DFT results

| compound | system | functional | remark | result |
|---|---|---|---|---|
| AlN | molybdenum atom occupying an aluminum lattice site (Mo_Al), charge +2, spin 1/2, about Cs symmetry, nucleus: Al with 4 N at 1.86 to 1.94 Å, 3.21 Å from the atom with the most spin, mean of 2 alike | HSE06 hybrid DFT | - | e²qQ/h of ²⁷Al 6.97 MHz; electric field gradient asymmetry parameter 0.47; ∫(ρ↑ − ρ↓) dV over the atom's Voronoi cell 0.008 electrons; s-projected spin magnetization within the atom's PAW sphere 0.002 electrons; PAW-sphere p spin population of the atom 0.004 electrons; N_d↑ − N_d↓ in the atom's PAW sphere 0.001 electrons |
| corundum (Al2O3) | osmium atom occupying an aluminum lattice site (Os_Al), charge +2, spin 3/2, about C3 symmetry, nucleus: Al with 6 O at 1.84 to 1.98 Å, 3.52 Å from the atom with the most spin, mean of 3 alike | r²SCAN on HSE06 geometries | the sign means little, as η is near 1 | e²qQ/h of ²⁷Al 2.38 MHz |